Simulation summary

Q: What does HSE06 on r2SCAN+rVV10 geometries give for La,Nb co-doped antipolar orthorhombic Pbca ZrO2 with 6.25% La and 6.25% Nb on the cation sites (film constrained in plane to the (001) net of the polar phase, biaxially strained by 0%, own lowest-energy orientation, alloy modeled by one Zr28La2Nb2O64 SQS) (remark: not checked against measurements)?
A: The film energy relative to the polar orthorhombic phase (Pca2_1) film is -2.6 meV per formula unit.

Task: estimate the HSE06 on r2SCAN geometries result for a hydroxyl's O at interstitial H (charge -1; with two electrons trapped on metals) in In-Ga-Zn oxide (amorphous, 2:3:1 metal atomic ratio) (remark: such values missed their lab check; a learned potential made the glass; some sites may ionize in a larger cell; some sites aren't minima in HSE06; some sites include a lasting rearrangement of the glass; most sites are probably less stable than at charge +1).
Answer: absolute value of C_Q(¹⁷O), averaged over 34 sites 5.60 MHz, min abs(C_Q) of ¹⁷O over 34 sites 3.54 MHz, unsigned ¹⁷O QCC (C_Q), max. over 34 sites 8.33 MHz, site-to-site variation in the absolute ¹⁷O quadrupole coupling constant C_Q (1σ, 34 sites) 0.95 MHz, site-averaged ¹⁷O quadrupolar coupling magnitude abs(C_Q) over 3 sites bonded to 2 Ga 6.35 MHz and mean magnitude of the ¹⁷O quadrupolar coupling constant C_Q over the 6 sites coordinated by 2 In and 1 Ga 5.47 MHz

Task: estimate the PBE0-D3(BJ)//ωB97X-D3(BJ) result for the gas-phase dissociative electron attachment e⁻ + PMe2(NiPr2) → PMe(NiPr2) + CH3⁻ (remark: not checked against measurements).
Answer: 0 K thermochemical limit for the reaction 2.99 eV

Task: estimate the LDA result for Zr-site co-substituted SrZrO3 perovskite (1 Mg + 2 Nb, 8-f.u. cell) (lowest-energy arrangement among those sampled, no residual stress, space group P-1, pseudocubic axes a ≤ b ≤ c, single domain, 0 K, constant-strain conditions) (remark: the same calculation in r2SCAN+rVV10 missed its lab check).
Answer: smallest principal static dielectric constant εs,min 34.1, intermediate principal component of the diagonalized static dielectric tensor 37.2 and max. principal static k-value 49.0

Q: What does r2SCAN+rVV10 give for a C atom (bonded to H and 2 C, and to Ir of the surface; C-C 1.45 to 1.50 Å, C-surface Ir 2.18 Å) of intact adsorbed Ir(acac)3 on clean Ir(111) (coverage 0.63 × 10¹⁴ cm⁻²)?
A: The carbon–hydrogen bond length is 1.10 Å and the height h above the top non-H atom of the adsorbate-free slab is 2.1 Å.

Task: estimate the HSE06 result for Mg replacing In next to Ge replacing In in cubic diindium trioxide (charge +1, spin 1/2, on the In site with 6 O at a mean 2.18 Å and the In site with 6 O at a mean 2.19 Å, about C1 symmetry, nucleus: In with 5 O at 2.09 to 2.19 Å, 2.6 Å from the atom with the most spin) (remark: a lower, rearranged state exists).
Answer: CQ(¹¹⁵In) -137 MHz, η_EFG 0.36, Voronoi spin population of the atom -0.004 electrons, atomic s spin population ρs (PAW sphere) -0.007 electrons, atomic p spin population ρp (PAW sphere) -0.006 electrons and d contribution to the site's PAW-sphere spin magnetisation 0.006 electrons

Q: What does ωB97M-V/SMD//B3LYP-D4 give for the aqueous reaction NH2OH + GeH4 → GeH3(ONH2) + H2 (undissociated molecules at 1 mol/L in pure water, no explicit solvent) (remark: checked against only a few measurements)?
A: The Gibbs free energy of reaction at 25 °C is 9.2 kJ mol⁻¹ and the ΔE_elec of reaction is 12.0 kJ mol⁻¹.

Q: What does PBEsol + Landauer transport give for N at the symmetric Σ9 (114)[1-10] tilt GB in Rh (fcc) (interstitial site, solute coverage 3.26 atoms/nm²) (remark: the same calculation in r2SCAN missed its lab check on pure metals' clean boundaries; may not be converged)?
A: The RA_doped − RA_clean is 0.169 fΩ m², the AR is 0.588 fΩ m², the average electron reflection coefficient is 58.1 % and the conductance per area from the Landauer formula is 0.9880 ×10¹⁵ S/m².

Q: What does r2SCAN ΔSCF on r2SCAN+rVV10 geometries give for a Hf atom (bonded to 2 H and 12 C) of intact adsorbed HfCp2Me2 on dehydrated amorphous SiO2 with strained, exposed Si sites and 1.4 free OH/nm² (coverage 0.69 × 10¹⁴ cm⁻²) (remark: its lab check passed, but had no case like this; one small patch, and a learned potential made the glass; the surface is metastable, as it has a lower form; partly dissociated, with a bond stretched by over 18%; its calibration, in a metal, may not carry over; at best metastable, as a reacted form is lower; less sure for a transition metal in a compound)?
A: The EB(Hf 4f7/2) (adsorbate-free surface E_vac = 0, calibrated to one experimental line) is 22.85 eV.

Task: estimate the HSE06 result for an O vacancy close to the o-Hf0.5Zr0.5O2(100)/a-Al2O3 heterointerface (d = 5.8 Å from interface 2 into the orthorhombic Hf0.5Zr0.5O2 layer, nearest neighbours 2 Hf, 1 Zr) (remark: one site in one model; this method missed its lab check).
Answer: frozen-geometry +2 → +1 transition level above the valence-band top of orthorhombic Hf0.5Zr0.5O2 4.93 eV, reorganization energy in the final charge state, q = +2 → +1 1.20 eV, frozen-geometry +1 → +2 transition level above the valence-band top of orthorhombic Hf0.5Zr0.5O2 2.50 eV, reorganization energy in the final charge state, q = +1 → +2 1.23 eV and configuration-coordinate difference ΔQ between the +2 and +1 charge states 3.9 amu^½ Å

Q: What does HSE06 ΔSCF on r2SCAN+rVV10 geometries give for a C atom (in C11H24HfN3; bonded to H, 2 C and Hf; one of 5 alike) of reacted HfCp(NMe2)3 (turned into C11H24HfN3 (with H from the slab, on O)) on Ge(100)-(2×1), with one OH and one H on each dimer, and every OH on the same side of the row (coverage 0.78 per nm²) (remark: its lab check passed, but had no case like this; other products may be lower)?
A: The EB(C 1s) (adsorbate-free surface E_vac = 0, calibrated to one experimental line) is 289.30 eV.

Task: estimate the result of a mean-field microkinetic model on r2SCAN+rVV10//rev-vdW-DF2 (worse than guessing on published processes) for thermal ALD of Ti5Si3 on Si/Ti-terminated Ti5Si3(0001) from TiCpCl3, then Si2Cl6, then H2 (doses: 10 Pa for 2 s then 100 Pa for 10 s then 100 Pa for 10 s, with 5 s purges) (remark: this model missed its lab check; the model has no sink for the precursor's carbon, so any that stays limits growth; some by-products' volatility is assumed; no growth of Ti5Si3, with solid TiC favoured; that may be false, as this functional puts deposition too far uphill).
Answer: net growth per cycle of silicon at a deposition temperature of 200 °C 0.00 atoms/nm², net growth per cycle of titanium at a deposition temperature of 200 °C 0.00 atoms/nm², net growth per cycle of silicon at a deposition temperature of 300 °C 0.00 atoms/nm² and net growth per cycle of titanium at a deposition temperature of 300 °C 0.00 atoms/nm²

Q: What does rev-vdW-DF2 give for Si2H6 adsorbed on Si-terminated Mo3Si(110) precovered with 8.9 Si per nm² (1.35 nm² cell) (remark: this method missed its lab check on clean surfaces)?
A: The surface binding energy of the adsorbate, Eb (negative if bound) is -0.46 eV.

Task: estimate the r2SCAN result for an In atom (with a share of the trapped electrons; neighbours O at 2.07, 2.12 and 2.35 Å; nearest metal Zn at 2.63 Å; 3.38 Å from the defect) at interstitial H (charge -1; as a hydroxyl; nearest metals Zn at 2.4 Å, Zn at 2.5 Å, Zn at 2.6 Å, Zn at 2.8 Å and In at 3.3 Å) in amorphous In-Zn oxide (In:Zn = 1:1) (remark: not checked against measurements; a learned potential made the glass; it may ionize in a larger cell; metals trap two of the electrons, and in HSE06 such forms are almost never as stable as charge +1; without the cell's charged background, about 0.2 eV higher per unit of positive charge; with the core hole its sign may differ).
Answer: ΔEB(In 1s, initial state) with respect to the pristine-film In average -0.28 eV and ΔEB(In 1s, initial state) with respect to the same site in the defect-free cell -0.17 eV

Q: What does HSE06-D3(BJ)//r2SCAN+rVV10 give for the reaction La* + 3 Cl* + 3 HCOOH(g) → La vacancy + La(HCOO)3(g) + 3 HCl(g) at a top La atom (originally bonded to 8 Cl) on LaCl3 (10-10) surface (lateral cell area of 1.96 nm²) (remark: r2SCAN+rVV10 missed its lab check on which materials etch)?
A: The energy of the overall reaction per atom removed is 4.88 eV.

Q: What does HSE06 give for Mn replacing Si in sinoite (disilicon dinitride oxide) (charge 0, spin 3/2, about C1 symmetry, nucleus: Si with 1 O at 1.62 Å and 3 N at 1.71 to 1.73 Å, 3.03 Å from the atom with the most spin) (remark: the isotropic part lacks core polarization)?
A: The ²⁹Si principal hyperfine coupling constant (smallest in magnitude) is -4.60 MHz, the ²⁹Si principal hyperfine coupling constant (intermediate in magnitude) is -4.99 MHz and the ²⁹Si A-tensor eigenvalue of greatest magnitude is -7.46 MHz.